DFT results

| Formula | Symmetry | System | Method | Remark | Result | observed |
|---|---|---|---|---|---|---|
| D023 ZrAl3 | I4/mmm | (100) surface, 8.0 Å film | PBE | doubtful: it includes the strain energy of another functional's geometry | surface energy γ 1.67 J m-2 | - |
| rhombohedral cadmium manganese sulfide (CdMnS2) | R3m | - | HSE06 | not the ground state | maximum local spin moment 4.499 Bohr magnetons | - |
| trigonal magnesium copper zinc oxide (MgCuZnO3) | P3m1 | (11-20) surface, 9.6 Å thick film | PET-OMat-S (machine-learned potential) | - | surface energy γ 0.90 J m-2 | - |
| monoclinic HgMg2SeTe3Zn | Pm | - | PBE | - | calculated band-gap energy 0.31 eV | - |
| monoclinic silicon(IV) oxide (SiO2) | Cc | - | HSE06@PBE | - | calculated band-gap energy 7.42 eV | SiO2 (amorphous, fused silica): band gap 8.9 eV |
| Li3GaAlInO6 | Cm | - | PBEsol | - | electron band mass 0.44 mₑ | - |
| FePTe3 | - | neutral P vacancy in a sheet, 30-atom cell | r2SCAN | doubtful: the moment doesn't fit the electron count, so bands are partly filled on this k-mesh | net μ_spin per cell 6.783 Bohr magnetons; maximum local spin moment 1.373 Bohr magnetons | - |
| tetragonal cesium tin lead fluoride (Cs2SnPbF6) | P4/mmm | - | PBEsol | - | volume per atom 21.5 Å^3/atom | - |